Computed values

TiRuCoAl (F-43m), (110) surface, 6.3 Å film / PBEsol / workfunction 4.6 eV
ordered Ta0.5Nb1.5C(100) surface (Pmn21), 4.6 Å thick film / HSE06 / workfunction 3.5 eV
Ti2Ir6B (Fm-3m), neutral boron monovacancy (VB), 36-atom simulation cell / HISS / average DOS within approximately ±0.4 eV of the Fermi level 0.228 states/eV per atom
HfZrTi2S4Se4 (C2/m) / rev-vdW-DF2 / formation enthalpy -1.4 eV/atom
Ti2Co3NiAl10 (Amm2) / PBEsol / average DOS within approximately ±0.4 eV of the Fermi level 0.459 states/eV per atom / highest Γ-point phonon frequency of the simulation cell 427.4 cm-1 / ΔE_mix vs. I4/mmm TiNi2Al5 and I4/mmm TiCo2Al5 -0.913 meV atom⁻¹
Pd3Si (I-4), silver replacing palladium (AgPd) (14-fold site), Ag doping level: 4.17% / HISS / average DOS within approximately ±0.4 eV of the Fermi level 0.289 states/eV per atom
Rb4AlIn5 (I4mm) / HSE06 / formation enthalpy -0.1 eV/atom
HfPdAu2(001) surface (Pmmn), 5.0 Å thick film / PBEsol / average DOS within approximately ±0.2 eV of the Fermi level 0.474 states/eV per atom